Computed values

Ba3NiO4 [R-3c]
functional: DFT (PBE)
magnetic moment: 0.25 μB/atom

Ti$_{2}$Ga [I4/mcm, #140]
functional: DFT (PBE)
magnetic moment: 0.00 μB/atom

Na$_{2}$NiFeO$_{4}$ [P$\bar{1}$, #2]
functional: r2SCAN+U
magnetic moment: 0.00 μB/atom

RbTlBr$_{3}$ [Fm$\bar{3}$m, #225]
functional: HSEsol
magnetic moment: 0.00 μB/atom

Cs$_{2}$LiBi [Cmcm, #63]
functional: HSEsol
magnetic moment: 0.00 μB/atom

MnB4O6N [I-4m2]
functional: DFT (r2SCAN)
magnetic moment: 0.33 μB/atom

RbLiAu2S2 [Cmme]
functional: r2SCAN+rVV10
magnetic moment: 0.00 μB/atom

SrCuNpN$_{3}$ [Cmcm, #63]
functional: DFT (r2SCAN)
magnetic moment: 0.00 μB/atom

SnP$_{7}$ [R$\bar{3}$, #148]
functional: DFT (r2SCAN)
magnetic moment: 0.00 μB/atom

MoIrBe [Pnma]
functional: DFT (r2SCAN)
magnetic moment: 0.00 μB/atom

TiNbSi [P$\bar{6}$2m, #189]
functional: DFT (r2SCAN)
magnetic moment: 0.00 μB/atom

TlPS$_{3}$ [Immm, #71]
functional: DFT (PBE)
magnetic moment: 0.00 μB/atom

CrVO$_{4}$ (chromium vanadate) [I4$_{1}$md, #109]
functional: PBE+U
magnetic moment: 0.50 μB/atom

LiMgPtSn [F$\bar{4}$3m, #216]
functional: DFT (r2SCAN)
magnetic moment: 0.00 μB/atom

Ho3Hf2B10 [P6/mmm]
functional: DFT (PBE)
remark: 4f moments left out
magnetic moment: 0.00 μB/atom

Cu$_{4}$NbS$_{4}$Cl [I$\bar{4}$, #82]
functional: r2SCAN+rVV10
magnetic moment: 0.00 μB/atom